| compound | symmetry | case | theory | remark | result |
|---|---|---|---|---|---|
| AuInSb | F-43m | neutral In-on-Au antisite defect (In_Au), 48-site supercell | DFT-r2SCAN | - | mean outward relaxation of the nearest neighbours around the defect 0.125 Å; max. displacement of host atoms 0.138 Å |
| gallium arsenide (GaAs) | - | In substitutional on Ga (In_Ga), 1 out of 27 | DFT (LDA) | doubtful: it includes the strain energy of another functional's geometry | energy of substitution 0.36 eV |
| Mg4FeRh5 | P4/mmm | - | DFT-PBEsol | - | transverse elastic wave velocity in the polycrystal 3.031 km s⁻¹; elastic-constant Debye temperature TD 414.6 K |
| Ti2V3Si4 | P21/c | - | SevenNet-0 (machine-learned potential) | - | formation energy per atom -0.71 eV per atom |
| antimony trisulfide (Sb2S3) | P21/m | two-dimensional structure, number of layers: 2 | DFT (LDA) | - | harmonic mean of the directional hole effective masses 1.206 m_e |
| CdZn4S4Se | I-4m2 | (100) surface, 7.8 Å film | DFT-PBEsol | - | ionization potential 5.85 eV |
| Zr6C3O2 | C2/m | - | DFT-r2SCAN | - | volume per atom 13.8 Å³ per atom |
| Ga2Al2B2AsP5 | C2 | - | DFT-r2SCAN | - | calculated bandgap 0.96 eV |
| indium(I) selenide (In2Se) | - | (001) slab, t ≈ 9 Å, outermost In atoms replaced with Tl | DFT-HSE06 | - | D(E) averaged from about 0.2 eV below to about 0.2 eV above EF 0.177 states/eV per atom |
| In2GaP2As | I-4m2 | (1 0 0) facet, t_film = 8.2 Å | DFT-r2SCAN | - | conduction band minimum below the vacuum level 3.92 eV |
| In3Se4 | C2/m | (1 1 0) facet, t_film = 3.8 Å | DFT-HSE06 | doubtful: a missing or small moment may come from starting with too little spin, or none | WF 4.97 eV |
| HfZr2PtSe8 | P2/m | Te substitutional on Se (Te_Se) (next to 2 Pt and 1 Zr), 1 out of 16 | r2SCAN+D3(BJ) | - | cell length a 6.195 Å; unit-cell parameter b 3.781 Å; c-axis length 12.67 Å; mean distance between the dopant and its 3 nearest neighbours 2.759 Å; change in cell volume per atom 2.413 % |
| Sn3Ge2S5Se5 | Cm | two-dimensional structure, 1 ML | r2SCAN+D3(BJ) | - | cleaving energy 0.31 J/m^2 |
| Cu2SiSe4 | I-42m | (101) surface, 14.2 Å film | PET-OMat-S (machine-learned potential) | - | surface energy per unit area 0.24 J/m^2 |
| BiSb5Se6Te3 | P1 | neutral Bi self-interstitial (Bi_i), 30-atom supercell, referenced to the pure elements | LAK | doubtful: it includes the strain energy of another functional's geometry | E_f 3.10 eV |
| LaYCu2S2Te2 | Pc | - | r2SCAN+SOC | - | CBM effective mass 0.40 m_e |